clean α-Al₂O₃(0001) slab, surface Al atom (bonded to 3 O, and to N of the adsorbate; 0.3 Å above the adsorbate-free surface's top heavy atom) beside intact adsorbed SiH2(NMe2)2, surface concentration Γ = 0.73 nm⁻² / r2SCAN on r2SCAN+rVV10 geometries (remark: partly dissociated, with a bond stretched by over 18%; a bond of the surface opens) / Bader charge on Al in the ground state: 2.46 e / final-state Bader charge of Al, including the core-hole charge: 2.93 e